Computed values

monoclinic (P21/c) Hf0.5Zr0.5O2 with Al on 6.25% of the cation sites, Ga on 6.25% of the cation sites and compensating vacancies on 3.12% of the O sites, stress-free, one quasi-random Hf14Zr14Al2Ga2O62 cell by r2SCAN+rVV10 -> effective CN of Al 5.1, mean bond length at Al sites 1.907 Å, effective CN of Hf 6.6, mean bond length at Hf sites 2.118 Å, effective CN of Zr 6.4, mean bond length at Zr sites 2.123 Å
polar Pca2₁ phase of HfO₂ with 3.12 cat.% Al and 3.12 cat.% V, stress-free, Hf₃₀AlVO₆₄ SQS supercell, one configuration by r2SCAN+rVV10 -> effective CN of Al 5.2, mean bond length at Al sites 1.949 Å, effective CN of Hf 6.6, mean bond length at Hf sites 2.123 Å, effective CN of V 4.9, mean bond length at V sites 1.851 Å
wurtzite Al0.75Sc0.25N with Y on 8.33% of the cation sites, (0001) film at 0% biaxial strain, one quasi-random Al32Sc12Y4N48 cell by r2SCAN+rVV10 -> effective CN of Al 4.0, mean bond length at Al sites 1.910 Å, effective CN of Y 4.1, mean bond length at Y sites 2.205 Å, effective CN of Sc 4.0, mean bond length at Sc sites 2.086 Å
rocksalt-structured AlN with 4.17% of its cation sites taken by Mg and 2.08% by Ta, stress-free, Al₄₅Mg₂TaN₄₈ SQS supercell, one configuration by r2SCAN+rVV10 -> effective CN of Al 5.9, mean bond length at Al sites 2.022 Å, effective CN of Ta 6.0, mean bond length at Ta sites 2.056 Å, effective CN of Mg 6.0, mean bond length at Mg sites 2.110 Å
monoclinic (P21/c) Hf0.5Zr0.5O2 with Al on 6.25% of the cation sites and Ta on 6.25% of the cation sites, stress-free, one quasi-random Hf14Zr14Al2Ta2O64 cell by r2SCAN+rVV10 -> effective CN of Al 5.4, mean bond length at Al sites 1.947 Å, effective CN of Hf 6.7, mean bond length at Hf sites 2.123 Å, effective CN of Zr 6.6, mean bond length at Zr sites 2.129 Å
antipolar orthorhombic ZrO₂ (Pbca) with 3.12 cat.% Al, 3.12 cat.% Ga and charge-compensating oxygen vacancies (1.56% of O sites), stress-free, Zr₃₀AlGaO₆₃ SQS supercell, one configuration by r2SCAN+rVV10 -> effective CN of Al 4.9, mean bond length at Al sites 1.903 Å, effective CN of Zr 6.7, mean bond length at Zr sites 2.144 Å, effective CN of Ga 5.0, mean bond length at Ga sites 1.995 Å
layered hexagonal AlN (layers constrained to be planar) with 25% of all cations replaced by B, exclusively in alternate basal planes, σ = 0, Al₃₆B₁₂N₄₈ supercell by r2SCAN+rVV10 -> effective CN of Al 4.5, mean bond length at Al sites 1.929 Å, effective CN of B 3.0, mean bond length at B sites 1.510 Å, effective CN of N 3.1, mean bond length at N sites 1.726 Å
zinc blende Al0.83Sc0.17N with In on 8.33% of the cation sites, stress-free, one quasi-random Al36Sc8In4N48 cell by r2SCAN+rVV10 -> effective CN of Al 4.0, mean bond length at Al sites 1.905 Å, effective CN of Sc 4.0, mean bond length at Sc sites 2.066 Å, effective CN of In 4.0, mean bond length at In sites 2.124 Å
scandium-doped AlN, hexagonal BN-like polymorph with planarity enforced, 8.33% cation-site doping, stress-free, Al₄₄Sc₄N₄₈ SQS supercell, one configuration by r2SCAN+rVV10 -> effective CN of Al 4.7, mean bond length at Al sites 1.953 Å, effective CN of Sc 4.9, mean bond length at Sc sites 2.088 Å, effective CN of N 4.7, mean bond length at N sites 1.961 Å
cubic (zinc blende) AlN with 4.17% cation substitution by Mg and 4.17% anion substitution by O, stress-free, Al₄₆Mg₂N₄₆O₂ SQS supercell, one configuration by r2SCAN+rVV10 -> effective CN of Al 4.0, mean bond length at Al sites 1.888 Å, effective CN of Mg 4.0, mean bond length at Mg sites 2.021 Å, effective CN of N 4.0, mean bond length at N sites 1.890 Å
vacancy-compensated layered hexagonal AlN (buckling fixed at zero, 12.5 cation% Be, 4.17% of N sites vacant), stress-free, Al₄₂Be₆N₄₆ SQS supercell, one configuration by r2SCAN+rVV10 -> effective CN of Al 4.6, mean bond length at Al sites 1.931 Å, effective CN of Be 3.2, mean bond length at Be sites 1.772 Å, effective CN of N 4.5, mean bond length at N sites 1.913 Å
anatase polymorph of TiO₂ with 2 O-site vacancies and substitution of 4 Ti by Al per 12 formula units, single quasirandom supercell with P1 symmetry at zero stress by r2SCAN+rVV10 (remark: not checked against measurements) -> effective coordination number (ECN) of aluminum 4.8, maximum aluminum offset with respect to its site in the ideal structure 0.41 Å, maximum oxygen offset with respect to its site in the ideal structure 1.18 Å